Simulation summary

CoSi (space group P213), free-standing 0.22 nm thick (100) film, 4 atomic layers, both faces Co/Si-terminated and cut 0.87 Å above the next Co/Si layer | PBEsol on rescaled r2SCAN geometries (remark: the relaxation wasn't fully converged; functionals differ widely on its moments) | density of states at the Fermi level: 1.46 states/(eV atom)
TiSi2 (space group Fddd), free-standing 0.56 nm diameter [001] nanowire, with a the shortest axis and c the longest, 15 atoms per repeat, as Ti5Si10 | DFT (r2SCAN) (remark: not checked against measurements; partly reconstructed from the ideal cut; magnetic here, unlike the bulk, perhaps spuriously) | excess energy over the bulk crystal (0 K): 1.063 eV/atom | excess energy per nominal surface area (0 K): 1.70 J/m²
β-Si3N4(0001) surface terminated with 6.0 NH2 and 6.0 NH per nm², band of the bend of NH bonded to two Si (the lower in wavenumber of 2 such; 2 modes per cell) at the reacting site before the step N-H* + MoF6 → N-MoF5* + HF, computational cell 1.5 nm² in area | DFT (PBEsol) (remark: not checked against measurements) | infrared intensity (per cell, field normal to the surface): 59 km/mol
diamond cubic silicon (space group Fd-3m, no. 227), Ca_Si defect | DFT (r2SCAN) | local moment on the Ca atom (charge -1, in its PAW sphere): 0.04 μB
Si0.5Ge0.5(100)-(2×1), with one Cl on each dimer atom, etch step (*Ge)(*Si)SiCl2 + HCl(g) → (*Ge)SiCl3 + *SiH (HCl breaking the Si-Si back bond; once the site has reacted with 1 Cl2), 1.22 nm² cell | transition-state theory on r2SCAN+rVV10 (remark: this method missed its lab check on barriers; includes the strain of a crowded layer; one random arrangement of the alloy) | log10 of the rate of crossing the barrier in s⁻¹ (from the gas at 1 Torr, per free site, 25 °C): -21.8 | log10 of the rate of crossing the barrier in s⁻¹ (from the gas at 1 Torr, per free site, 250 °C): -11.4 | log10 of the rate of crossing the barrier in s⁻¹ (from the gas at 1 Torr, per free site, 600 °C): -5.7 | log10 of the rate constant of crossing the barrier in s⁻¹ (from the adsorbed state, 25 °C): -15.4 | log10 of the rate constant of crossing the barrier in s⁻¹ (from the adsorbed state, 250 °C): -4.1
amorphous Ni50Ta50 with one added Mo atom, relaxed from the largest voids, site-averaged | RPBE on r2SCAN geometries (remark: not checked against measurements; a learned potential made the glass) | solution energy (against bulk Mo): 0.80 eV | solution energy at the easiest hop's saddle (against bulk Mo): 2.11 eV
free-standing (111) slab of monoclinic (P21/c) Hf0.5Zr0.5O2 with 5 cation layers, alternating Hf and Zr planes, 1 H2O adsorbed per 49 Å² cell on each surface | LDA on r2SCAN+rVV10 geometries (remark: not checked against measurements; sensitive to the arrangement of H) | magnitude of the difference between its faces' vacuum levels: 0.03 eV
loss of one I atom from adsorbed SiFI2 to the surface, forming SiFI* and I*, on Si-terminated MoSi2(112) in the tetragonal phase | RPBE//rev-vdW-DF2 | activation barrier from the adsorbed reactant: 0.05 eV
MoP (space group P-6m2), free-standing 0.84 nm thick (10-10) film, 6 atomic layers, unlike faces with the top one P-terminated, 300 K, current along [0001] | DFT (r2SCAN) (remark: not checked against measurements) | ballistic conductance per width: 8.12 G₀/nm | ballistic conductance per cross-sectional area: 0.749 ×10¹⁵ S/m² | ratio to the bulk's ballistic conductance per area: 1.02 | ratio to the bulk's conductivity (at the same constant relaxation time): 0.525
monoclinic hafnium dioxide (space group P2_1/c, no. 14), Cr_Hf defect, M_tot = 2 μ_B at q = 0, M_tot = 3 μ_B at q = -1 | DD-r2SCAN (remark: the host also self-traps holes; such values missed their lab check) | vertical emission energy if radiative (hole capture at charge -1): 0.56 eV | vertical photoionization energy (hole release from charge 0): 2.94 eV
Mo(OH) adsorbed on the (110) facet of Mo5Si3 with Si as the terminating layer | rev-vdW-DF2 (remark: this method missed its lab check) | formation energy (against Mo(s), H2O(g) and H2(g)): -0.07 eV
interstitial O in amorphous In-Zn oxide (In:Zn = 1:1), at a site where it rests at charge 0 as a peroxide ion, with O bonded to Zn at 1.99 Å, Zn at 2.16 Å, In at 2.21 Å, and O bonded to Zn at 2.12 Å, Zn at 2.19 Å, In at 2.30 Å, Fermi level at the conduction band minimum, against ½O2 | HISS (remark: a learned potential made the glass; not checked against measurements, and a related check on crystals missed; one site in one model) | formation energy (charge 0): 0.85 eV | formation energy (charge -2): -1.09 eV
alpha-aluminium oxide (space group R-3c, no. 167), Li_i defect | hybrid DFT (HSE06) (remark: a lower state may be missing; this method missed its lab check) | highest stable charge: 1 e | lowest stable charge: 0.00 e
amorphous InGaZnO4 of low density (5.24 g/cm³), Zn atom (bonded to 3 O at 1.85 to 1.91 Å), defect-free, quenched sample 3 | r2SCAN with semicore states (remark: such values missed their lab check; a learned potential made the glass) | quadrupole coupling C_Q of ⁶⁷Zn: 55.1 MHz
clean (111) surface of copper, reaction [C4H9S]* + Si2Cl6 → Cl* + [C4H9S]Si(SiCl3)Cl2 at a full inhibitor layer of butanethiol (bound by BuSH → C4H9S* + ½ H2; 6.1 per nm²), 1.48 nm² supercell, gas pressure 10 Pa | transition-state theory on rev-vdW-DF2//r2SCAN+rVV10 (remark: not checked against measurements; a surface atom is drawn up, over an unknown barrier; an inhibitor lifts off the surface, over an unknown barrier; from a constrained structure, not a true saddle; with estimated vibrations) | log10 of the rate constant of the reaction from the adsorbed state in s⁻¹ (400 °C): -8.9
fluorinated bixbyite In2O3(111), with 3.4 F per nm², reaction In* + 3 F* + 2 HCl(g) → In vacancy + InFCl2(g) + 2 HF(g) at a top In atom (originally bonded to 3 O and 3 F), 1.78 nm² cell | ωB97M-V//r2SCAN+rVV10 (remark: r2SCAN+rVV10 missed its lab check on which materials etch) | overall reaction energy per atom removed: 5.37 eV